First-principles data

r²SCAN run on Cr5 In1 V6 [Immm] (remark: doubtful: the average over energy may be far from the value at the Fermi level itself, and can even change the other way) finished: electronic density of states near the Fermi level (within about 0.4 eV) = 0.859 states/eV per atom
PBEsol run on ScSi2 [Cmcm], on the lattice of ScGe2 finished: electronic density of states near the Fermi level (within about 0.2 eV) = 0.394 states/eV per atom
HSE06 run on Co1 Cu1 Mo1 Rh1 [F-43m] (remark: not the ground state; without LO-TO splitting) finished: top zone-centre optical mode = 219 cm-1
rMS-RPBEl run on Ir3Au [I4/mmm] finished: V/N = 14.6 Å3/atom
r2SCAN+D4 run on Ga3 N2 P2 Sb1 [P3m1] finished: electronic density of states near the Fermi level (within about 0.2 eV) = 0.198 states/eV per atom
rSCAN run on wurtzite CdS [P63mc], under uniaxial strain of +1% in the [1-100] direction finished: electron effective mass = 0.14 m₀; vs experiment: unstrained CdS (P63mc): electron mass 0.21 m_e (average weighted mass)
SCAN+rVV10 run on H1 La1 S1 [P-6m2] finished: electron effective mass = 0.40 m₀
PBEsol run on Ga2 Hf6 Ni1 [P-62m], under uniaxial strain of -1.5% in the [0001] direction finished: theoretical energy band gap = 0.00 eV
PBEsol run on Ba1 Cu1 O6 S1 [P312] finished: V/N = 12.7 Å3/atom
r²SCAN run on As3 Cu1 Ge2 [Cc], at a pressure of 1 GPa finished: V/N = 21.7 Å3/atom
PBEsol run on Au2 Bi1 Sr2 [Cmmm] (remark: without LO-TO splitting) finished: top zone-centre optical mode = 128 cm-1
PBEsol run on Bi1 Li1 O3 [R3c], same cell size and shape as LiNbO3 (remark: doubtful) finished: static relative permittivity = 15.2
vdW-DF-cx run on chalcopyrite CuBSe2, (001)-plane biaxial strain: -1.5% finished: energy difference ΔE with respect to the unstrained lattice = 3.702 meV/atom, average of the two in-plane principal stresses (tension taken as positive) = -2.193 GPa
MACE-MPA-0 (machine-learned potential) run on RhSn2 [Pnma] finished: heat of formation = -0.31 eV/atom
r2SCAN+D3(BJ) run on Bi3 Cd4 Rb1 [P4/mmm] (remark: doubtful) finished: electronic density of states near the Fermi level (within about 0.2 eV) = 0.120 states/eV per atom
BEEF-vdW run on Ag2 Se2 Sn1 Te2 Zn1 [C2] finished: heat of formation = -0.27 eV/atom
PBEsol run on Ti8Ge [I4/mmm] finished: heat of formation = -0.19 eV/atom
PBEsol run on Ti2 W5 [C2/m] (remark: without LO-TO splitting) finished: top zone-centre optical mode = 291 cm-1
PBEsol run on B1 Fe1 [P-6m2], under uniaxial strain of -0.75% in the [1-100] direction finished: electronic density of states near the Fermi level (within about 0.2 eV) = 0.430 states/eV per atom, mean Fermi velocity ⟨vF⟩ = 3.698 10⁵ m/s, energy difference ΔE with respect to the unstrained lattice = 0.551 meV/atom, uniaxial normal stress (compression negative) = -2.991 GPa
PBEsol run on Mo5Ni6Al [Immm] finished: electronic density of states near the Fermi level (within about 0.4 eV) = 0.941 states/eV per atom
r²SCAN run on Ag1 Hg1 I1 S1 [Pmma], (001)-plane biaxial strain: +0.8% (remark: doubtful) finished: directional harmonic mean hole mass ⟨1/mh*⟩⁻¹ = 1.279 m₀
SevenNet-0 (machine-learned potential) run on Mg2 O7 Sr1 Ti2 [Cm], Cm configuration, 50% heteroatomic pairs finished: bulk elastic modulus = 130 GPa
r²SCAN run on K2 S7 Se1 Sn4 [P1], (010)-plane biaxial strain: +1% finished: electron effective mass = 0.77 m₀
rVV10 run on C22H14N2 [P21/c] finished: theoretical energy band gap = 2.04 eV